Simulation summary

Calculations on the reaction O-H* + Mo(PhEt)2 → O-Mo(PhEt)(PhEt·H)* (Mo(PhEt)2 = bis(ethylbenzene)molybdenum) at a full inhibitor layer of acetic acid (bound by AcOH + OH* → C2H3O2* + H2O; 3.4 per nm²) on amorphous SiO2 surface with an OH density of 4.1 nm⁻² (A = 1.45 nm² per cell) with HSE06-D3(BJ)//r2SCAN+rVV10 (remark: not checked against measurements; a spectator ligand has slipped on or left its metal; one patch of a glass that a learned potential made; the slab has a lower form) yield an apparent activation energy relative to the separated reactants of 1.64 eV, an activation barrier from the adsorbed state of 2.38 eV, an inhibitor-induced shift in transition-state energy (inhibited minus uninhibited surface, each at its best site) of 1.73 eV and a ΔE, separated reactants → adsorbed products of 1.57 eV.